First-principles data

formula; symmetry; case; theory; remark; result
ferroelectric orthorhombic HfO₂; -; titanium–carbon complex (Ti_Hf–C_O), in its lowest form at each charge; DD-r²SCAN; not checked against measurements; "lowest eigenvalue of the elastic dipole tensor in charge state -2, with the Fermi level at the VBM (positive for lattice expansion) 1.3 eV; middle principal elastic dipole moment at charge -2, Fermi level at VBM (sign convention: positive expands the crystal) 7.1 eV; largest principal value of the elastic dipole tensor in charge state -2 with the Fermi level at the VBM (positive for lattice expansion) 11.2 eV"
4H-SiC; P63mc; interstitial B, in its lowest form at each charge; DD-r²SCAN; not checked against measurements; "lowest eigenvalue of the elastic dipole tensor in charge state +2, with the Fermi level at the VBM (positive for lattice expansion) 3.3 eV; middle principal elastic dipole moment at charge +2, Fermi level at VBM (sign convention: positive expands the crystal) 3.3 eV; largest principal value of the elastic dipole tensor in charge state +2 with the Fermi level at the VBM (positive for lattice expansion) 5.3 eV"
InGaZnO₄; P2/m; antisite zinc on the indium sublattice (Zn_In), with its cations ordered, in its lowest form at each charge; hybrid DFT (HSE06); not checked against measurements; "lowest eigenvalue of the elastic dipole tensor in charge state -1, with the Fermi level at the VBM (positive for lattice expansion) -6.1 eV; middle principal elastic dipole moment at charge -1, Fermi level at VBM (sign convention: positive expands the crystal) -4.9 eV; largest principal value of the elastic dipole tensor in charge state -1 with the Fermi level at the VBM (positive for lattice expansion) -3.7 eV"
α-Al2O3; R-3c; Ru on Al's site, in its lowest form at each charge; DFT (r2SCAN); "the supercell may bias an open shell's anisotropy; not checked against measurements"; "lowest principal elastic dipole moment at charge 0 (positive sign: defect expands the lattice) 10.0 eV; intermediate principal elastic dipole component, charge 0 (sign convention: positive = expansive) 10.8 eV; P1 in the 0 charge state (elastic dipole principal values ordered P1 ≥ P2 ≥ P3, positive for dilatation of the crystal) 10.8 eV"
wurtzite AlN; P63mc; interstitial H, in the lowest form on its migration path; DFT (r2SCAN); not checked against measurements; "lowest eigenvalue of the elastic dipole tensor in charge state -1, with the Fermi level at the VBM (positive for lattice expansion) 2.5 eV; middle principal elastic dipole moment at charge -1, Fermi level at VBM (sign convention: positive expands the crystal) 6.7 eV; largest principal value of the elastic dipole tensor in charge state -1 with the Fermi level at the VBM (positive for lattice expansion) 6.7 eV"